According to ωB97M-V//r2SCAN+rVV10, the reaction HfCl* + F* + HCl(g) → HfCl2* + HF(g) at a top Hf atom (originally bonded to 6 F; already out on the surface, 6.3 Å from its lattice site) on fluorinated monoclinic HfO2(-111) surface at a F coverage of 18.3 nm⁻² (with surface reconstruction, 1.31 nm² surface cell) (remark: not checked against measurements; the surface has many rebuilt forms, and lower ones may exist; the surface is metastable, as it has a lower form) has a reaction energy of the ligand's uptake of 0.23 eV.